First-principles data

| compound | case | theory | remark | result |
|---|---|---|---|---|
| the reaction CCHCC(O)CH2CH2CC* → CH2C(O)CCHC* + CH2CC* on Ir(100) | - | RPBE//rev-vdW-DF2 | - | activation barrier from the adsorbed reactant 1.32 eV |
| the reaction HCHO* → CH2* + O* on Ru(0001) precovered with 1.3 dmbd per nm² | 1.59 nm² cell, dmbd: 2,3-dimethylbutadiene | r²SCAN+rVV10//rev-vdW-DF2 | the same calculation in rev-vdW-DF2 missed its lab check on clean surfaces' barriers | activation barrier from the adsorbed reactant 1.01 eV; reverse activation barrier from the separately adsorbed products 2.24 eV |
| reaction Mo(PhMe)2* → Mo(cyclo[C(CH2)CHCHCHCHCH])(PhMe)* + H* on Mo(110) precovered with 9.1 O per nm² | A = 1.75 nm² | RPBE//rev-vdW-DF2 | includes a transfer of charge that depends on the cell, and is probably overstated; the barrier may be too high, as the path starts above the reactants' lowest state; the layer rearranges into a higher form than its reference, and a lower one may exist | activation barrier from the adsorbed reactant 2.49 eV |
| the reaction Rh(EtCp)(chd)* → Rh(EtCp)* + chd* on Rh(111) precovered with 1.3 (EtCp) per nm² | 1.57 nm² cell, chd: 1,3-cyclohexadiene | optB88-vdW//rev-vdW-DF2 | the same calculation in rev-vdW-DF2 missed its lab check on clean surfaces' barriers; a lower path may have been missed; only an estimate, as no saddle converged | activation barrier from the adsorbed reactant 2.62 eV; energy of the transition state relative to the gas-phase reactant 1.29 eV |